First-principles data

amorphous 10:1:1 indium-gallium-zinc oxide, Ga atom (neighbours O at 1.85, 1.86, 2.06 and 2.11 Å; H at 1.62 Å; nearest metal In at 3.07 Å; 1.62 Å from the defect) at an O vacancy holding two H (charge 0; as two H on metals; the missing O was bonded to 3 In and 1 Ga; nearest metals Ga at 1.8 Å, In at 2.3 Å, In at 2.4 Å, In at 2.5 Å and In at 3.6 Å); HSE06 on r2SCAN geometries (remark: such values missed their lab check; a learned potential made the glass; includes a lasting rearrangement of the glass); NQCC C_Q for Ga-71 18.3 MHz; quadrupole asymmetry parameter η 0.32
the reaction Al(CH3CH(CH2)CH3)3Cl* → Al(CH3CH(CH2)CH3)3* + Cl* on Al-terminated NiAl(100); harmonic transition-state theory on optB88-vdW//rev-vdW-DF2 (remark: the same calculation in rev-vdW-DF2 missed its lab check on barriers; no saddle was found on the path); lg(k$_{fwd}$/s⁻¹) at 200 °C 8.6; lg(k$_{fwd}$/s⁻¹) at 300 °C 9.7; lg(k$_{fwd}$/s⁻¹) at 400 °C 10.4; log10 of the reverse rate constant in s⁻¹ at 300 °C, per site at unit coverages 7.1
Au_i in amorphous SiO$_2$, charge q = +1, E$_F$ − E$_{VBM}$ = E$_g$/2, mean of the per-cell minimum-energy sites; r2SCAN (remark: not checked against measurements; a learned potential made the glass); incorporation energy with respect to bulk Au 3.04 eV; solution energy relative to a free Au atom -0.39 eV
pristine monoclinic HfO$_2$(001), C atom (bonded to 3 H and Si; one of 3 alike) of intact adsorbed SiHMe3, at a coverage of 0.95/nm²; r2SCAN ΔSCF on r2SCAN+rVV10 geometries (remark: its lab check passed, but had no case like this; the surface is metastable, as it has a lower form; at best metastable, as a reacted form is lower); C 1s BE (vs. E$_{vac}$ of the adsorbate-free surface, one-point calibration to experiment) 289.92 eV
α-cristobalite SiO2(101) with 4.9 single silanols per nm², band of the O-H stretch of weakly hydrogen-bonded OH bonded to Hf and Si (one mode per cell) at the reacting site after the step Ge-O-H* + Hf(NMe2)4 → Ge-O-Hf(NMe2)3* + HNMe2 (earlier: GeCl4 binds at O-H and loses Cl as HCl, then H2O replaces the grafted group's Cl with OH, releasing HCl (three times)), 1.6 nm² cell; PBEsol (remark: not checked against measurements; the product may have lower forms; rough, from few k-points); integrated IR absorption intensity per cell, summed over both in-plane polarisations 370 km/mol
O vacancy with 2 N replacing 2 neighboring O near the a-SiO$_2$/a-InGaZnO$_4$ interface (model 2), 1.3 Å from interface 2 on the amorphous InGaZnO$_4$ side; HSE06 (remark: one site in one model; a lower structure may be missing; the defect moves or rebonds away from this site; includes a wider rearrangement of the stack; an unsure charge correction; not checked against measurements); ΔE of passivation exchanging atoms with molecular N$_2$ and O$_2$ (negative means exothermic), E$_F$ = midgap of amorphous InGaZnO$_4$ 5.76 eV
amorphous Ga2O3, Ga atom (bonded to 5 O at 1.85 to 2.06 Å), defect-free, quenched sample 6; r2SCAN with semicore states (remark: such values missed their lab check; a learned potential made the glass); NQCC C_Q for Ga-71 -11.8 MHz
Zn/Hf co-substituted wurtzite GaN with cation-site fractions of 8.33% Zn and 8.33% Hf, (0001) epitaxial film, -2% biaxial strain, alloy modeled by one Ga$_{40}$Zn$_4$Hf$_4$N$_{48}$ SQS, polarization reversal of 48 formula units along the lowest path found without constraints; r2SCAN+rVV10 (remark: not checked against measurements); polarization switching barrier 116.2 meV per formula unit
amorphous Al$_2$O$_3$ slab bearing 7.2 OH per square nanometer of surface, band of the Al-O stretch of OH bonded to Al (mixed with the motion of the slab's own bonds; bend of OH bonded to Al; the lower in wavenumber of 2 such; one mode per cell) at the reacting site before the step O-H* + HfCl4 → O-HfCl3* + HCl, 1.1 nm² per periodic cell; r2SCAN+rVV10 (remark: not checked against measurements; one small patch, and a learned potential made the glass; other bonds also changed, which the equation doesn't show; less sure, as it couples to atoms that were held); integrated IR absorption intensity per cell, polarised along the surface normal 6.9 km/mol
GaN (P6$_3$mc, No. 186), N interstitial at a threading edge dislocation, Burgers vector 1/3⟨11-20⟩, line along [0001], glide plane (1-100), core structure: 8 ring, one defect per 10.4 Å of line; HSE06 on r2SCAN geometries (remark: not checked against measurements); ε(-2/-3) − E$_{VBM}$,bulk at the core 2.75 eV
Ru(0001), with a quarter layer of O in hcp hollows (2×2), C atom (bonded to 3 H and Pt; C-Pt 2.12 Å) of intact adsorbed Pt(MeCp)Me3, coverage 0.99 per nm²; r2SCAN on r2SCAN+rVV10 geometries (remark: partly dissociated, with a bond stretched by over 18%); ground-state partial charge on C from Bader analysis -0.17 e; Bader charge on C in the core-hole state, including the charge of the hole -1.05 e; change in adsorbate Bader electron population from the ground state to the core-hole state (overestimates electron transfer) 0.89
wurtzite AlN (P63mc), Hf on Al's site next to Ti on Al's site, charge +1, spin 1/2, about Cs symmetry, nucleus: Al with 4 N at 1.87 to 1.91 Å, 2.96 Å from the atom with the most spin, mean of 2 alike; PBEsol on HSE06 geometries; e²qQ/h of ²⁷Al 3.78 MHz; atomic spin population (Voronoi partitioning) 0.004 electrons
Ir(111), with a quarter layer of O in fcc hollows (2×2), band of the C-H stretch of CH2 bonded to two C (the highest in wavenumber of 3 such; 2 modes per cell) at the reacting site after the step Ru(EtCp)2 → C14H17Ru* + H* (Ru(EtCp)2 dissociates at a C-H bond of an ethyl's CH3), 1.0 nm² cell; rev-vdW-DF2 (remark: not checked against measurements; the product may have lower forms); integrated IR absorption intensity per cell, polarised along the surface normal 0.0 km/mol
a single Au adatom on diamond(111), with one H on each top C atom; transition-state theory on rev-vdW-DF2 (remark: the same calculation in r2SCAN+rVV10 missed its lab check on barriers; a barrier under about 0.01 eV isn't resolved; the prefactor is assumed, and may be tenfold off; only a scale, as the barrier is under 3 kT); Γ$_{hop}$ per path in the easiest direction at 25 °C 4.7e+12 s⁻¹; Γ$_{hop}$ per path in the easiest direction at 100 °C 6.3e+12 s⁻¹; Γ$_{hop}$ per path in the easiest direction at 250 °C 9.3e+12 s⁻¹; Γ$_{hop}$ per path in the easiest direction at 400 °C 1.2e+13 s⁻¹
amorphous Si3N4 with 4.3 NH2 and 4.3 NH per nm², reaction N-H* + InMe3 → N-InMe2* + CH4 (first ligand exchange), A$_{cell}$ = 1.16 nm²; RPBE//r2SCAN+rVV10 (remark: not checked against measurements; one patch of a glass that a learned potential made); initial-state adsorption energy ΔE$_{ads}$ (negative if energetically favourable) 0.04 eV; reaction energy at the best site found, after byproduct desorption and relative to the separated reactants -0.83 eV
bare monoclinic ZrO$_2$(001) substrate, ordered monolayer of the sulfonic acid C8H18O3S (R-SO3H → RSO3* + H*, R = octyl, H* on a surface anion), coverage 3.73 molecules nm⁻², 1 per surface cell; rev-vdW-DF2 (remark: not checked against measurements; the surface may rebuild to a lower form); energy change per molecule on reaction of the gas with the uncoated surface (negative if energy is released) -3.31 eV; monolayer formation energy per unit area from the uncoated surface and the gas (negative if favourable) -12.3 eV/nm²